Hf2Sb3Sn (P-4m2, no. 115), neutral Sn vacancy, 24-atom cell, chemical potentials of the pure elements
functional: DFT-HSE06
remark: doubtful: it includes the strain energy of another functional's geometry
defect formation energy: -0.05 eV

Cu2GaRuSc4 (R-3m, no. 166), neutral Ga vacancy, 32-atom cell, chemical potentials of the pure elements
functional: r2SCAN+SOC
defect formation energy: 2.17 eV

Sr2MnS2F2 (P-4m2), neutral Sr vacancy, 28-atom cell, from the pure elements
functional: DFT-PBEsol
defect formation energy: 6.02 eV

B2CaLaNi6Pt2 (P6/mmm, no. 191), neutral Ca on the Pt site, 36-atom cell, chemical potentials of the pure elements
functional: PET-OMat-S (machine-learned potential)
defect formation energy: 0.82 eV

NiPb3Y5 (P63/mcm, no. 193), neutral Ni vacancy, 36-atom cell, chemical potentials of the pure elements
functional: DFT-PBEsol
defect formation energy: 0.27 eV

Ga3Sr3Zn8 (P-1, no. 2), neutral Zn self-interstitial, 28-atom cell, chemical potentials of the pure elements
functional: vdW-DF-cx
remark: doubtful: it includes the strain energy of another functional's geometry
defect formation energy: 0.15 eV

Y6Al2N (Fm-3m), neutral Al vacancy, 36-atom cell, from the pure elements
functional: DFT (LDA)
remark: doubtful: it includes the strain energy of another functional's geometry
defect formation energy: 3.36 eV

Ta2Mo2S3Se5 (P3m1), neutral S-on-Se antisite (site 1 of 5), 48-atom cell, from the pure elements
functional: DFT-HSE06
remark: doubtful: it includes the strain energy of another functional's geometry
defect formation energy: -0.25 eV

MoN8Ta2W5 (P1, no. 1), neutral W vacancy (site 2 of 5), 32-atom cell, chemical potentials of the pure elements
functional: DFT (LDA)
remark: doubtful: it includes the strain energy of another functional's geometry
defect formation energy: -0.92 eV

BMgRh3 (Pm-3m, no. 221), neutral B vacancy, 35-atom cell, chemical potentials of the pure elements
functional: DFT-HSE06
remark: doubtful: it includes the strain energy of another functional's geometry
defect formation energy: 1.99 eV

ZrPtSe2Te2 (P3m1), neutral Se vacancy (site 3 of 4), 36-atom cell, from the pure elements
functional: N12
remark: doubtful: it includes the strain energy of another functional's geometry
defect formation energy: 2.45 eV

InGa3Al3N7 (R3m), neutral Ga vacancy (site 1 of 3), 42-atom cell, from the pure elements
functional: N12
remark: doubtful: it includes the strain energy of another functional's geometry
defect formation energy: 6.73 eV

Al2NbO8Ta (Cm, no. 8), neutral Al vacancy (site 1 of 2), 36-atom cell, chemical potentials of the pure elements
functional: r2SCAN+rVV10
remark: doubtful: it includes the strain energy of another functional's geometry
defect formation energy: 13.83 eV

BiSe5Y6 (C2/m, no. 12), neutral N interstitial, 36-atom cell, chemical potentials of the pure elements
functional: DFT (LDA)
remark: doubtful: it includes the strain energy of another functional's geometry
defect formation energy: -2.21 eV

Ta3B2As (P63/mmc), neutral Ta interstitial, 36-atom cell, from the pure elements
functional: DFT-r2SCAN
defect formation energy: 7.13 eV

Al3AsGaSb3 (P3m1, no. 156), neutral Sb vacancy (site 3 of 3), 32-atom cell, chemical potentials of the pure elements
functional: DFT-r2SCAN
defect formation energy: 3.54 eV

GaNSc2Zr (P4/mmm, no. 123), neutral Sc self-interstitial, 40-atom cell, chemical potentials of the pure elements
functional: DFT-PBEsol
defect formation energy: 4.44 eV

AlSiSrZn2 (I4mm, no. 107), neutral Sr vacancy, 25-atom cell, chemical potentials of the pure elements
functional: DFT-PBEsol
remark: doubtful
defect formation energy: 3.28 eV

HInO2 (P213), neutral H vacancy, 64-atom cell, from the pure elements
functional: r2SCAN+D4
defect formation energy: 2.64 eV

GeO8Sn3 (Cm, no. 8), neutral Ge on the Sn site (site 3 of 3), 36-atom cell, chemical potentials of the pure elements
functional: SCAN+rVV10
remark: doubtful: it includes the strain energy of another functional's geometry
defect formation energy: 0.18 eV

BaPtPd2Ga4 (R-3m), neutral N interstitial, 32-atom cell, from the pure elements
functional: PET-OMAD-S (machine-learned potential)
defect formation energy: 0.85 eV

S5Sn4Te3 (P3m1, no. 156), neutral S vacancy (site 3 of 5), 36-atom cell, chemical potentials of the pure elements
functional: r2SCAN+D3(BJ)
defect formation energy: 2.60 eV

Y2Sc3In3N8 (Cmm2), neutral Sc vacancy (site 1 of 2), 32-atom cell, from the pure elements
functional: DFT-r2SCAN
defect formation energy: 9.13 eV

IrPt3 (Pm-3m, no. 221), neutral Ir vacancy, in the iridium-rich limit, using a cell of 32 atoms
functional: MACE-MPA-0 (machine-learned potential)
defect formation energy: 0.46 eV